Computed values

compound & symmetry & theory & result \\
\hline
Pt$_{3}$Si & No. 62 & r2SCAN+rVV10 & work of adhesion to Cu(111) by r2SCAN+rVV10 3.30 J/m²; energy of the interface with Cu(111) by r2SCAN+rVV10 0.44 J/m²; wetting ratio with Cu(111) by r2SCAN+rVV10 0.886 \\
Zr3Co & Cmcm & r2SCAN+rVV10 & work of adhesion to Cu(111) by r2SCAN+rVV10 3.35 J/m² \\
Ni$_{2}$PdSi & No. 63 & r2SCAN+rVV10 & work of adhesion to Cu(111) by r2SCAN+rVV10 3.57 J/m² \\